Calculated properties

the Cr1 Pt1 Te2 (10$\bar{1}$0) surface (space group P$\bar{3}$m1) (t$_{film}$ = 10.9 Å) was studied in DFT (PBE) (remark: doubtful: the cells may differ in a second way, such as a distortion that only some of them made, so their differences needn't come from the stated change), where its N(E) within ~0.2 eV of E$_F$ equals 0.451 states/eV per atom, its spin polarization P close to the Fermi level equals 22.82 % and its largest single-site spin moment (m$_{max}$) equals 3.275 μ_B.
The (010) surface of HfTi3N4 (space group C2/m) (7.7 Å film) was studied in DFT (PBE), where its N(E) within ~0.2 eV of E$_F$ equals 0.570 states/eV per atom.